cubic perovskite CsHgF3 (Pm-3m, No. 221) by PW91 -> bulk modulus 54 GPa
FeRhSi (P-62m) by SevenNet-l3i5 (machine-learned potential) -> bulk modulus 163 GPa
Ta2Nb3N5 (C2) by PBE -> bulk modulus 323 GPa
In2GaAl3N6 (Cm) by MACE-MPA-0 (machine-learned potential) -> bulk modulus 159 GPa
GaAl2AsSb2 (Imm2, No. 44) by PBEsol -> bulk modulus 58 GPa
FeCoPt6Ni4 (I4/mmm, No. 139) by EAM (force field) -> bulk modulus 217 GPa
L12 AgAu3 (Pm-3m) by r2SCAN -> bulk modulus 141 GPa
Ni4FePt3 (I4/mmm, No. 139) by EAM (force field) -> bulk modulus 202 GPa
CdIn2Se3S (P1, No. 1) by MACE-MPA-0+D3(BJ) (machine-learned potential) -> bulk modulus 33 GPa
PdNiSi2 (Pmn21, No. 31) by SevenNet-l3i5 (machine-learned potential) -> bulk modulus 158 GPa
Ta2Nb2BC (P-3m1) by PET-OMAD-S (machine-learned potential) -> bulk modulus 197 GPa
In3GaAs2Sb2 (Pmm2, No. 25) by PET-MAD-S 1.6 (machine-learned potential) -> bulk modulus 50 GPa
SrBi2O6 (P-31m, No. 162) by PBEsol -> bulk modulus 79 GPa
D019 Mg3Sn by MACE-MPA-0 (machine-learned potential) -> bulk modulus 42 GPa
Cs2Rb3KBr6 (Cmmm, No. 65) by SevenNet-l3i5 (machine-learned potential) -> bulk modulus 14 GPa
Be3ZnSTe3 (R3m) by RPBE (remark: doubtful) -> bulk modulus 83 GPa
InSbSeTe2 (R3m, No. 160) by PET-MAD-S 1.6+D3(BJ) (machine-learned potential) -> bulk modulus 30 GPa
TiGeO4 (Cmmm, No. 65) by MACE-MPA-0 (machine-learned potential) -> bulk modulus 189 GPa
Fe2Co3Al (P4/mmm) by EAM (force field) -> bulk modulus 152 GPa
TiPdSi2 (Pmc21, No. 26) by PET-OMAD-S (machine-learned potential) -> bulk modulus 146 GPa
In2AlGaZn2O8 (R3m, No. 160) by MACE-MPA-0+D3(BJ) (machine-learned potential) -> bulk modulus 162 GPa
B12Ge2C (Cm, No. 8) by MACE-MPA-0 (machine-learned potential) -> bulk modulus 130 GPa
InGaSeTe (R3m, No. 160) by PBE+D3(BJ) -> bulk modulus 26 GPa
LaYZr2O7 (Imma, No. 74) by SevenNet-0+D3(BJ) (machine-learned potential) -> bulk modulus 162 GPa
KRbSn2O3 (R-3m) by SevenNet-0+D3(BJ) (machine-learned potential) -> bulk modulus 23 GPa
TiMo2 (P21/m, No. 11) by EAM (force field) -> bulk modulus 188 GPa
Sc2Al3Ga (R-3m, No. 166) by PET-OMAD-S (machine-learned potential) -> bulk modulus 83 GPa
Sc2PdPtSb2 (P-4m2) by MACE-MPA-0 (machine-learned potential) -> bulk modulus 104 GPa
Sn2GeSi5 (R3m, No. 160) by GFN1-xTB (tight binding) -> bulk modulus 69 GPa
HfTiNi2Sn2 (Pmn21) by PET-OMat-S (machine-learned potential) -> bulk modulus 124 GPa
SiGe3N4O2 (P1, No. 1) by PBEsol -> bulk modulus 90 GPa
CrMo3C2N2 (P-6m2, No. 187) by SevenNet-l3i5 (machine-learned potential) -> bulk modulus 357 GPa